Within r2SCAN, from the Fermi surface, InTaS2 (space group P63/mmc) is found to have an average plasma frequency (r2SCAN) of 2.98 eV.
Within r2SCAN, from the Fermi surface, Po2Te (space group P-3m1) is found to have an average plasma frequency (r2SCAN) of 7.34 eV.